First-principles data

We ran r2SCANh on neutral V_{Te} (next to 3 W) in MoWS2Te2 [P3m1] (cell size N_atoms = 24) and found that its computed maximum gap around the Fermi energy is 0.776 eV and its computed highest occupied to lowest unoccupied eigenvalue gap is 0.776 eV.
We ran PBE0@PBE on S_{Se} in cubic Na3SbSe4 (substitution level 1/16) (remark: doubtful) and found that its computed maximum gap around the Fermi energy is 2.562 eV.
We ran DFT-PBEsol on W_{Mo} in a sheet of MoTe2 (substitution level 1/12) and found that its computed maximum gap around the Fermi energy is 1.191 eV and its computed highest occupied to lowest unoccupied eigenvalue gap is 1.191 eV.
When Cs_{K} in KBiF6 [Ia-3] (substitution level 1/4) is calculated with DFT-PBE, the computed maximum gap around the Fermi energy is 5.047 eV and the computed highest occupied to lowest unoccupied eigenvalue gap is 2.841 eV.